Q: What does rVV10 give for Pt2Te3S (space group P-3m1) (remark: doubtful: the cell and its end members may not have kept one structure)?
A: The enthalpy of mixing ΔH<sub>mix</sub> from the P-3m1 end members PtS<sub>2</sub> and PtTe<sub>2</sub> is 50.06 meV/atom.

Task: estimate the rVV10 result for Pt1 S1 Te1 (space group P3m1) (remark: doubtful: the cell and its end members may not have kept one structure).
Answer: enthalpy of mixing ΔH<sub>mix</sub> from the P-3m1 end members PtS<sub>2</sub> and PtTe<sub>2</sub> 42.08 meV/atom